Computed values

hexagonal diamond Si(101̄0), H-passivated thin film, t = 6.6 Å by DFT-PBE => ionisation energy 4.63 eV
Sn₅S₂Se₃(112̄0) in R3̄m, No. 166, 8.4 Å thick film by PW91 => ionisation energy 4.68 eV
Al₂TeSe in R3m, No. 160, free-standing 2D crystal, 3L by r²SCAN+rVV10 (remark: doubtful) => ionisation energy 5.14 eV
KNaI₂(112̄0) in R3̄m, No. 166, 9.4 Å thick film by DFT-PBEsol => ionisation energy 5.55 eV
Li₂BiNbO₆(112̄0) in R3̄, No. 148, 10.5 Å thick film by BLYP => ionisation energy 6.91 eV
TiSnS₄(110) in Imma, No. 74, 10.0 Å thick film by DFT-PBE => ionisation energy 6.14 eV
Ga2O3, (100) film, about 12 Å thick by DFT (LDA) => ionisation energy 7.32 eV
MoSeTe in Pnma, No. 62, free-standing 2D crystal, 1-layer slab by rVV10 => ionisation energy 5.13 eV
MgZnSe2 in P3m1, (11-20) surface, 6.2 Å film by DFT-PBE => ionisation energy 5.96 eV
alpha-cristobalite SiO₂(100), 7.6 Å thick film by DFT-PBE => ionisation energy 8.02 eV; vs lab value: SiO2 (amorphous): ionisation energy = 9.4 eV
Sb₂SeTe₂, free-standing 2D crystal, in-plane strain εxx = εyy = +0.75% by DFT-PBE (remark: doubtful) => ionisation energy 5.47 eV
In₂AlP₂As(100) in Imm2, No. 44, 6.2 Å thick film by DFT-PBE => ionisation energy 5.33 eV
InBP₂(112̄0) in R3m, No. 160, 5.4 Å thick film by DFT-PBEsol => ionisation energy 4.29 eV
GaS, sheet, under +1.2% of biaxial strain in its plane by DFT-PBE => ionisation energy 6.20 eV
CsBiF₆, (112̄0) slab, film thickness ~8 Å by HSE06@PBE => ionisation energy 11.55 eV
CdZnSeTe in P3m1, (11-20) surface, 6.4 Å film by LAK => ionisation energy 5.74 eV
Ga₄AlPAs₄(010) in Cm, No. 8, 4.0 Å thick film by DFT-PBEsol => ionisation energy 5.38 eV
Si₂AsP in Cm, No. 8, free-standing 2D crystal, 2L by PBE+D4 (remark: doubtful) => ionisation energy 5.26 eV
InGaO₃(112̄0) in R3c, No. 161, 5.3 Å thick film by DFT-PBEsol => ionisation energy 6.79 eV
Zn₅S₂Se₂Te(112̄0) in R3m, No. 160, 7.9 Å thick film by DFT-PBE => ionisation energy 5.45 eV
LiScO₂(001) in P4₁2₁2, No. 92, 6.6 Å thick film by rSCAN => ionisation energy 5.26 eV
MgZnO2 in P4/mmm, (110) surface, 8.5 Å film by DFT-r2SCAN => ionisation energy 4.62 eV
Al₄P₃Sb(112̄0) in R3m, No. 160, 8.0 Å thick film by DFT-r2SCAN => ionisation energy 5.40 eV
Pb₂SeTe(112̄0) in R3̄m, No. 166, 8.9 Å thick film by DFT-PBEsol => ionisation energy 4.75 eV
Ga₃PAsSb(112̄0) in P3m1, No. 156, 8.1 Å thick film by DFT-PBEsol => ionisation energy 4.88 eV
Ca₂OsH₆(111) in Fm3̄m, No. 225, 12.4 Å thick film by DFT-PBEsol => ionisation energy 3.90 eV
BN, Sn(B) in a sheet, on 1 of 16 sublattice sites by DFT (LDA) (remark: doubtful) => ionisation energy 5.58 eV
InGaN₂(010) in Cm, No. 8, 6.7 Å thick film by DFT-PBEsol => ionisation energy 5.55 eV
CdPSe3 in R-3, sheet, 2 layers by r²SCAN+D3(BJ) => ionisation energy 5.90 eV
Cs₃HF₂(001) in Immm, No. 71, 12.8 Å thick film by PBEsol+D3(BJ) => ionisation energy 3.19 eV
Sn₂S₃Se in Cm, No. 8, free-standing 2D crystal, 1-layer slab by r²SCAN+rVV10 (remark: doubtful) => ionisation energy 6.59 eV
Ga3SbTe6, sheet by AM05 (remark: doubtful) => ionisation energy 4.64 eV